First-principles data

Calculations on triclinic WVSi4 in P-1, #2 with GGA-PBE yield an average volume per atom of 13.4 A^3/atom.
With GGA-PBE, we obtain for the (100) surface of Si2CGe in Pmn21 (6.9 Å film) a surface formation energy of 1.04 J/m2.
With LAK, we obtain for the (010) facet of orthorhombic Al3NPAs in Imm2, #44 (t_film = 7.4 Å) a computed bandgap of 1.23 eV.
With DFT-LDA, we obtain for the (101) facet of tetragonal Hf2Si in I4/mcm, #140 (t_film = 14.0 Å) a surface formation energy of 2.48 J/m2.
Calculations on monoclinic PdSeS in P21/c, #14 with GGA-PBEsol yield an average volume per atom of 19.7 A^3/atom.
Calculations on GaBAl2N4 in Pm with GGA-PBEsol yield an average volume per atom of 9.5 A^3/atom.
With PET-MAD-S 1.6+D3(BJ) (machine-learned potential), we obtain for a free-standing 2D crystal of monoclinic Ga3Se2S in Cm, #8 (2L) an energy of cleavage of 0.31 J/m2.
With GGA-PBEsol, we obtain for the (11-20) surface of delafossite AgInO2 in R-3m (8.2 Å film) a conduction band minimum below the vacuum level of 4.62 eV.
Calculations on HfSn4S10 in C2/m with r2SCAN+rVV10 (remark: doubtful) yield an electron band mass of 0.65 m₀.
With GGA-PBE, we obtain for the (100) facet of orthorhombic CsRbO2 in Imm2, #44 (t_film = 10.5 Å) a valence band maximum below the vacuum level of 1.97 eV.
In the lab, TiSi (Pnma) shows a formation enthalpy of -164.6 kJ/mol (298 K). With GGA-PBEsol, we obtain for TiSi in Cmmm (remark: doubtful: it includes the strain energy of another functional's geometry) an enthalpy of formation of -0.63 eV/atom.
With PET-OMat-S (machine-learned potential), we obtain for trigonal TiCo6Si3Ge3 in P3m1, #156 an enthalpy of formation of -0.41 eV/atom.
With revPBE, we obtain for a free-standing 2D crystal of rhombohedral BiScSTe2 in R3m, #160 (1 monolayer) an electron band mass of 0.15 m₀.
With r2SCAN meta-GGA, we obtain for the point defect Pb_Sn in hexagonal Si2GeSn in P-6m2, #187 (sublattice concentration 1/8) a substitution energy E_sub of 0.62 eV.
With MACE-MPA-0 (machine-learned potential), we obtain for monoclinic VW2Si6 in C2/m, #12 a minimum optical phonon frequency ω_min at the Γ point (imaginary modes negative) of 136.7 1/cm.
Calculations on orthorhombic AgGa4 in Ccce, #68 with GGA-PBEsol yield a D_calc of 7.021 g/cm3, a nearest-neighbor distance averaged over all atoms of 2.626 Å, a unit-cell edge length a of 5.456 Å, a lattice constant c of 5.608 Å and an average bond length from Ag to its 8 closest atoms of 2.682 Å.
With r2SCAN+D3(BJ), we obtain for a sheet of NbZrS2Te2 in P2/m (2 layers) an energy of cleavage of 0.44 J/m2.
Calculations on the (110) facet of B2 ScRu (t_film = 13.4 Å) with GGA-PBEsol yield a nearest-neighbor distance averaged over all atoms of 2.711 Å, a vertical distance between the film's topmost and bottommost nuclei of 11.16 Å and a min. internuclear distance of 2.697 Å.
Calculations on the point defect Zr_Ti in dolomite-type BaB2TiO6 (sublattice concentration 1/4) with GGA-PBEsol yield a substitution energy E_sub of -1.04 eV.
Calculations on trigonal Sc5InN6 in P-3m1, #164 with GGA-PBEsol yield a bulk elastic modulus of 208 GPa.
Calculations on the (111) facet of cubic Co3Fe in Pm-3m, #221 (t_film = 6.0 Å) with GGA-PBEsol yield a nearest-neighbor distance averaged over all atoms of 2.436 Å, a vertical distance between the film's topmost and bottommost nuclei of 3.964 Å and a min. internuclear distance of 2.434 Å.
With rev-vdW-DF2, we obtain for a free-standing 2D crystal of monoclinic SnGeSb4Te8 in P2/m, #10 (2L) a nearest-neighbor distance averaged over all atoms of 3.022 Å, an out-of-plane distance between the outermost atoms of 24.85 Å and an average spacing between neighboring layers of 13.83 Å.
Calculations on CaNi2As2 in I4/mmm with MACE-MPA-0 (machine-learned potential) yield an average volume per atom of 16.6 A^3/atom.
Calculations on the (100) facet of tetragonal ZrTiCoSi2 in I-4m2, #119 (t_film = 5.6 Å) with GGA-PBEsol (remark: doubtful) yield a net spin moment of 0.17 μ_B/atom.
With PBE+D3(BJ), we obtain for a free-standing 2D crystal of orthorhombic Sb2Se3 in Pnma, #62 (1 monolayer) a nearest-neighbor distance averaged over all atoms of 2.713 Å, an out-of-plane distance between the outermost atoms of 6.280 Å, a unit-cell edge length a of 3.985 Å and a unit cell dimension b of 9.674 Å.
Calculations on a free-standing 2D crystal of rhombohedral InGaSSe in R3m, #160 (3L) with r2SCAN+rVV10 (remark: doubtful) yield a valence band maximum below the vacuum level of 5.83 eV.
With GGA-PBE, we obtain for cubic Al3GaP4 in P-43m, #215 a highest phonon frequency at q = 0 for the cell used in the calculation of 425.1 1/cm and a mixing energy relative to GaP and AlP in the F-43m structure of 2.253 meV per atom.
With r2SCAN+rVV10, we obtain for a free-standing 2D crystal of hexagonal MoTe2 (2L) (remark: doubtful) an electron band mass of 0.53 m₀.
With GGA-PBEsol, we obtain for a (110) film of HgTe (about 12 Å thick, with S for the outermost Te) a valence band maximum below the vacuum level of 5.20 eV.
Calculations on a neutral Te vacancy (next to 3 Sb and 3 Te) in GeSb2Te4 in R-3m (28-atom cell, from the pure elements) with GGA-PBE (remark: doubtful: it includes the strain energy of another functional's geometry) yield an energy of formation of 0.47 eV.
With r2SCAN meta-GGA, we obtain for the point defect F_O in rock-salt MgO (6.25% F substitution) a unit-cell edge length a of 4.242 Å, a doped-site bond distance d_avg, averaged over the 6 nearest neighbours of 2.211 Å and a change in cell volume per atom of 3.441 %.
Calculations on a free-standing 2D crystal of W3Se5S with DFT-LDA (remark: doubtful: it includes the strain energy of another functional's geometry) yield a mixing energy relative to isostructural WSe2 and WS2 sheets of -0.278 meV per atom.